DFT results

HISS gives a missing N atom (v_N) in c-BN (net magnetization 1 μB (q = 0), 0 μB (q = -1)) (remark: a lower electronic state was found; such values missed their lab check) an E(q = 0, Req of q = -1) − E(q = 0, Req of q = 0) of 1.90 eV, a SHR in charge state 0, from the geometry of charge state -1 of 25, an effective vibrational energy ħΩ of the charge 0 state along the 0/-1 configuration coordinate of 74 meV, an E(q = -1, Req of q = 0) − E(q = -1, Req of q = -1) of 1.48 eV, a SHR in charge state -1, from the geometry of charge state 0 of 19 and an effective vibrational energy ħΩ of the charge -1 state along the 0/-1 configuration coordinate of 72 meV.

DFT-r2SCAN gives an O atom (bonded to 2 In and 2 Ga; 2.72 Å from the defect) at an O vacancy (charge +2; the missing O was bonded to 3 In; nearest metals In at 2.7 Å, In at 2.7 Å, Ga at 2.8 Å, In at 2.9 Å and In at 3.2 Å) in a-In-Ga-O (cation ratio In:Ga = 1:1) (remark: such values missed their lab check; a learned potential made the glass) a C_Q (e²qQ/h) of ¹⁷O of 3.26 MHz and a quadrupole asymmetry parameter η of 0.26.

r²SCAN+rVV10 predicts that the band of the bend of OH bonded to Hf (mixed with the bend of OH bonded to two Hf; Hf-O stretch of OH bonded to two Hf; the lower in wavenumber of 2 such; one mode per cell) on amorphous HfO2 with 6.7 OH per nm² (1.2 nm² cell) (remark: not checked against measurements; one small patch, and a learned potential made the glass) has an IR intensity per cell with the field normal to the surface of 9.6 km/mol.

RPBE on r²SCAN geometries predicts that vacancy-mediated migration of Y in TaB2 (P6/mmm) (on the Ta sublattice, in a pair with one Ta vacancy) (remark: not checked against measurements) has a solute–vacancy binding enthalpy at 0 K (positive when the pair is bound) of 0.00 eV.

r²SCAN+rVV10//rev-vdW-DF2 gives HCOOH* → COOH* + H* on Rh(111) with 2.5 nm⁻² of preadsorbed N,N'-dimethylacetamidinate (1.57 nm² cell, Me-amd: N,N'-dimethylacetamidinate) (remark: the same calculation in rev-vdW-DF2 missed its lab check on clean surfaces' barriers; the barrier may be too high, as the path starts above the reactants' lowest state; any barrier to entering the layer is left out; the slab's lower magnetic state isn't used) an ETS relative to the gas-phase reactant of -0.75 eV.

PBEsol on HSE06 geometries gives Ge on the Al site next to Ge on the Al site (Ge_Al–Ge_Al) in w-AlN (charge -1, spin 1/2, about Cs symmetry, nucleus: N with 3 Al at 1.81 to 1.93 Å and 1 Ge at 1.88 Å, 1.88 Å from the atom with the most spin) (remark: this charge is never the stable one) a ¹⁴N Fermi contact hyperfine constant of 17.8 MHz, a dipolar hyperfine coupling T of ¹⁴N (A∥ = A_iso + 2T) of 4.90 MHz, a CQ(¹⁴N) of -2.03 MHz and a Voronoi atomic spin population ρ of 0.110 electrons.

DFT-r2SCAN gives an O atom (bonded to 1 In and 2 Ga; 2.77 Å from the defect) at interstitial H (charge +1; as a hydroxyl; nearest metals Ga at 2.4 Å, Ga at 2.4 Å, Zn at 2.6 Å, Zn at 2.7 Å and In at 2.8 Å) in amorphous indium gallium zinc oxide with an atomic ratio of In:Ga:Zn = 1:2:1 (remark: not checked against measurements; a learned potential made the glass; without the cell's charged background, about 0.2 eV higher per unit of positive charge; with the core hole its sign may differ) an initial-state ΔBE(O 1s) vs. the O mean in the defect-free film of -0.14 eV and an initial-state O 1s core-level binding energy shift relative to the same atom in the defect-free structure of 0.09 eV.

DFT-r2SCAN gives Ga migration by the vacancy mechanism in RuAl (Pm-3m) (on Al's site, paired with a vacancy of Al) (remark: a structure wasn't relaxed in its final electronic state; in the lowest pair an atom of Ru has filled the Al vacancy and left its own site empty) a gallium Bader net charge in the minimum-energy state of 0.37 e, a μ(Ga) in the lowest-energy state of 0 μ_B, a relaxation volume in the lowest-energy state of -0.6 Å³, a closest Ga-Ru contact in the lowest-energy structure of 2.57 Å and a closest Ga-Al contact in the lowest-energy structure of 2.98 Å.

DFT-r2SCAN predicts that a single interstitial Pd atom in a-Cu50Ta50 (largest-void insertion with ionic relaxation, mean of the per-site values) (remark: a learned potential made the glass) has a Bader effective charge of Pd at its stable site, positive for electron loss of -0.92 e, a volume assigned to palladium at rest by Bader partitioning of the charge density of 17.7 Å³, a local magnetic moment of Pd in the relaxed position of 0 μ_B and a minimum interatomic distance to Pd at its resting site of 2.50 Å.

RPBE at r²SCAN's lattice predicts that Y on La's site next to interstitial H in hexagonal La2O3 (P-3m1) (charge +1, C1 symmetry) has a d(H–O) at the defect of 0.987 Å and a d(H···O) from the defect H to the closest acceptor it faces of 1.907 Å.

DFT-r2SCAN predicts that an O atom (bonded to 3 Ga; 2.91 Å from the defect) at interstitial H (charge -1; as H on metal; nearest metals Ga at 1.5 Å, Ga at 2.5 Å, Ga at 2.8 Å, Ga at 2.9 Å and Ga at 2.9 Å) in a-Ga-Zn-O (cation ratio Ga:Zn = 5:1) (remark: such values missed their lab check; a learned potential made the glass; usually not the lowest form at this charge; includes a lasting rearrangement of the glass) has a C_Q (e²qQ/h) of ¹⁷O of 5.31 MHz and a quadrupole asymmetry parameter η of 0.37.

r²SCAN with HSE06 band edges gives interstitial Pt in rhombohedral BaTiO3 (R3m) (remark: a lower state may be missing; the carriers may be the host's own; a charge may not be stable; a further charge may be stable) a most positive thermodynamically stable charge state of 5 e.

LAK on r²SCAN geometries gives an O atom (bonded to 1 In and 3 Zn; 3.32 Å from the defect) at an O vacancy (charge +2; the missing O was bonded to 2 In and 2 Zn; nearest metals Zn at 1.8 Å, In at 2.3 Å, In at 2.3 Å, Zn at 2.8 Å and Ga at 3.3 Å) in amorphous indium gallium zinc oxide with an atomic ratio of In:Ga:Zn = 1:1:2 (remark: such values missed their lab check; a learned potential made the glass) a C_Q (e²qQ/h) of ¹⁷O of 1.14 MHz.

rev-vdW-DF2 gives a bilayer of GaSe-type GaInS2 (S-Ga-In-S from the bottom) on SnSe2 midway between AbC AbbA and AbC BccB stacking (bottom-up stacking notation, uppercase anions, strained into a commensurate 1×1 cell) (remark: not checked against measurements) a dipole potential step (upper vacuum relative to lower vacuum) of -232.9 mV.

HSE06 on r²SCAN geometries gives a Ga atom (bonded to 4 O; 2.62 Å from the defect) at an O vacancy holding one H (charge +1; as H on metal; the missing O was bonded to 3 Ga; nearest metals Ga at 1.9 Å, Ga at 2.2 Å, Ga at 2.6 Å, Ga at 2.7 Å and Ga at 2.9 Å) in amorphous Ga2O3 (remark: such values missed their lab check; a learned potential made the glass) a nuclear quadrupole coupling constant C_Q of ⁷¹Ga of 29.0 MHz.

HSE06 on r²SCAN geometries predicts that an O atom (bonded to 2 In and 1 Ga; 3.38 Å from the defect) at an O vacancy (charge +2; the missing O was bonded to 3 In and 1 Ga; nearest metals In at 2.4 Å, In at 2.4 Å, In at 2.5 Å, Ga at 2.6 Å and Ga at 2.6 Å) in amorphous indium gallium zinc oxide with an atomic ratio of In:Ga:Zn = 2:3:1 (remark: such values missed their lab check; a learned potential made the glass; includes a lasting rearrangement of the glass) has a C_Q (e²qQ/h) of ¹⁷O of 5.79 MHz.

DFT-HSE06 gives a missing C atom next to Al on the Si site (v_C–Al_Si) in 3C-SiC (lowest formation energy configuration for each q) (remark: not checked against measurements) a (1+/0) CTL above the VBM of 2.09 eV, a dε(+1/0)/dP, referenced to the VBM of -1 meV/GPa and a pressure coefficient of the depth of the (+1/0) charge transition level below the conduction band edge of -1 meV/GPa.

ωB97X-D3(BJ) predicts that the transition state of the gas-phase abstraction Cu(hfac)(vtms) + OH → Cu(Si(CH2)(CH3)2(CHCH2))(hfac) + H2O (doublet path; hfac: hexafluoroacetylacetonate, vtms: vinyltrimethylsilane, SiC5H12) has a distance between the C and H atoms of the bond being broken of 1.38 Å, a Mayer bond index of the breaking C···H bond of 0.43, a bond-forming O···H distance of 1.28 Å and a forming-bond O-H Mayer BO of 0.39.

HSE06 on r²SCAN+rVV10 geometries gives Ga/Gd co-substituted wurtzite AlN with cation-site fractions of 16.7% Ga and 16.7% Gd (stress-free, single Al32Ga8Gd8N48 special quasirandom structure, collective polarization reversal through the hexagonal-BN-like intermediate) (remark: not checked against measurements) a ΔEsw (switching barrier) of 288.4 meV per formula unit.

r²SCAN+rVV10 on rev-vdW-DF2 geometries predicts that an ordered monolayer of the amine C4H11N (R-NH2 → RNH2*, R = butyl) on (10-10) face of bare ruthenium (grafting density 4.36 molecules/nm², 1 per simulation cell) (remark: not checked against measurements) has a monolayer formation energy per molecule from the uncoated substrate and the vapor (negative values favorable) of -1.64 eV and a φ (uncoated substrate) of 4.84 eV.

DFT-r2SCAN gives a Zn atom (bonded to 4 O; 3.48 Å from the defect) at interstitial H (charge +1; as a hydroxyl; nearest metals Ga at 2.4 Å, Zn at 2.7 Å, Ga at 2.8 Å, Zn at 2.8 Å and Ga at 3.4 Å) in a-Ga-Zn-O (cation ratio Ga:Zn = 1:1) (remark: not checked against measurements; a learned potential made the glass; without the cell's charged background, about 0.2 eV higher per unit of positive charge; with the core hole its sign may differ) an initial-state ΔBE(Zn 1s) vs. the Zn mean in the defect-free film of -0.05 eV and an initial-state Zn 1s core-level binding energy shift relative to the same atom in the defect-free structure of 0.17 eV.

HSE06-D3(BJ)//r²SCAN+rVV10 predicts that the ligand transfer F* + HBr → Br* + HF, which hands Br to a top Si atom (originally bonded to 3 O and 1 F) on amorphous SiO2 with 4.1 F/nm² (cell area 1.45 nm²) (remark: r2SCAN+rVV10 missed its lab check on barriers; one patch of a glass that a learned potential made; the surface is metastable, as it has a lower form) has a ΔE‡ relative to the adsorbed state of 1.94 eV, a transition-state energy relative to the separated reactants of 1.57 eV, a reverse barrier height referenced to the adsorbed products of 1.20 eV and an overall activation barrier including product desorption (maximum energy increase from any state to a subsequent one) of 1.94 eV.

DFT-r2SCAN gives an O atom (bonded to 2 In and 1 Ga; 3.43 Å from the defect) at an O vacancy (charge +2; the missing O was bonded to 1 In and 2 Ga; nearest metals In at 1.9 Å, Ga at 2.2 Å, Ga at 2.7 Å, Ga at 3.4 Å and Ga at 3.5 Å) in amorphous indium gallium zinc oxide with an atomic ratio of In:Ga:Zn = 3:2:1 (remark: such values missed their lab check; a learned potential made the glass; includes a lasting rearrangement of the glass) a C_Q (e²qQ/h) of ¹⁷O of 5.55 MHz and a quadrupole asymmetry parameter η of 0.23.

PBEsol on r²SCAN+rVV10 geometries gives a freestanding Hf0.5Zr0.5O2 membrane with (011) faces and 4 cation layers, derived from the polar oIII polymorph (Pca2_1) (polarization along the c axis, alternating Hf/Zr layers, per 37 Å² surface cell: 3 adsorbed H2O per side, 1 H⁺ moved from the positive to the negative side) (remark: not checked against measurements; the bare film is only metastable) a total adsorption energy E_ads of H2O per cell, referenced to the clean film (negative = exothermic) of -9.083 eV.

r²SCAN+rVV10 predicts that the band of the antisymmetric W-F stretch of F bonded to W (the higher in wavenumber of 2 such; one mode per cell) at the reacting site before the step O-WF5* + H2O → O-WF4(OH)* + HF (earlier: WF6 binds at O-H and loses F as HF) on amorphous InGaZnO4 with a surface OH density of 6.9 nm⁻² (simulation cell of 1.2 nm²) (remark: such values missed their lab check in r2SCAN+rVV10; one small patch, and a learned potential made the glass; less sure, as it couples to atoms that were held) has a vibrational frequency in the harmonic approximation of 592 cm^-1 and a harmonic frequency with H replaced by D of 589 cm^-1.

r²SCAN+rVV10 gives a wurtzite-structured AlN(0001) thin film with ruthenium (0001) top and bottom electrodes shorted together (8 cation planes thick, hcp Ru strained to fit the film, abrupt single-domain model, with 1/3 N added for each outermost cation at its top interface, polarized away from the top interface) (remark: not checked against measurements; sensitive to the k-mesh in the reference capacitor) a top-contact Schottky barrier for electrons minus that of the stoichiometric contact of -0.53 eV.

r²SCAN with HSE06 band edges predicts that Ni on the Nb site (Ni_Nb) in ferroelectric NbLiO3 (R3c) (using elemental reference phases for the atomic chemical potentials) (remark: not checked against measurements) has a formation energy (EF = Eg/2) of 8.59 eV and a most stable charge state with the Fermi level at midgap of -3 e.

RPBE//r²SCAN+rVV10 predicts that the etch step (*N)2(*NH)SiF + HF(g) + HF(g) → (*N)2SiF2 + *NH2 + HF(g) (HF breaking the Si-N back bond (to *NH), with a second HF as the proton's relay) on amorphous Si3N4 with 4.3 NH2 and 4.3 NH per nm² (at the Si that starts bonded to F at 1.61, N at 1.70, N at 1.78 and N at 1.82 Å, whose 1.70 Å bond breaks, 1.16 nm² cell) (remark: r2SCAN+rVV10 missed its lab check on barriers; a higher saddle may lie on the way; a proton is already shared or passed in the adsorbed state; its edge-sharing tetrahedra may be unusually reactive; one patch of a glass that a learned potential made; one site of one small amorphous model; the path runs on past a lower adduct; the saddle covers only a later part of the step; the surface is metastable, as it has a lower form) has an intrinsic activation barrier (referenced to the adsorbed reactants) of 2.52 eV and an overall Ea (max. rise from any state to a later one, incl. desorption) of 2.77 eV.

DFT-r2SCAN gives cleavage fracture on (100) planes in RuO2 (P4_2/mnm) (rutile structure, cleaved between atomic layers 0.50 Å apart, both surfaces O-terminated) (remark: alternating moments, which are left out, would lower it) a cohesive stress at a rigid separation of 0.15 Å of 22.3 GPa, a cohesive stress at a rigid separation of 0.3 Å of 33.7 GPa, a cohesive stress at a rigid separation of 0.45 Å of 37.3 GPa, a cohesive stress at a rigid separation of 0.6 Å of 36.1 GPa, a cohesive stress at a rigid separation of 0.8 Å of 30.7 GPa and a cohesive stress at a rigid separation of 1.05 Å of 22.2 GPa.

PBE0-D3(BJ)/SMD//B3LYP-D4 predicts that the HO2⁻-mediated cleavage of the Si-N bond of the silicon nitride cluster model Si(NH2)F2-N(SiH3)2 in water, the O-O bond of HO2⁻ staying intact (3 additional explicit water molecules, 1 M etchant, associative pathway, not the lowest path found) (remark: this method missed its lab check; rough, as a constrained structure stands in for a saddle; ωB97M-V's Si-N barriers are far below those from measured etch rates) has an overall free-energy barrier ΔG‡ (25 °C, largest climb from the reactants or any earlier minimum) of 49.4 kJ/mol.

harmonic transition-state theory on r²SCAN+rVV10//rev-vdW-DF2 predicts that scission of SiH3N(CH3)2* into N(CH3)2* and SiH3* on Si-terminated TiSi2 (111) in the C54 structure, precovered with 4.4 CH3CH(CH3)O per nm² (A = 1.36 nm²) (remark: the same calculation in rev-vdW-DF2 missed its lab check on clean surfaces' barriers; the layer has a lower arrangement that the search missed; the surface itself rearranges; counts from the reactant's rearranged layer; the top may be too high, as its layer is in a higher form than the reactant's; the search may have missed a lower arrangement of the layer; may be too fast, as any rise to the separated fragments isn't counted) has a log10 of the reactive sticking coefficient at 300 °C, neglecting site blocking by the layer of -30.1.

RPBE on r²SCAN geometries gives Ag solute in IrSi (Pnma) (chemical-potential range limited by precipitation of the pure elements or by vacancies forming spontaneously, without other compounds as competing phases) (remark: not checked against measurements) an activation energy for interstitial diffusion at equilibrium under Ir-rich conditions, referenced to the most stable site of 2.80 eV and an activation energy for interstitial diffusion at equilibrium under Si-rich conditions, referenced to the most stable site of 4.12 eV.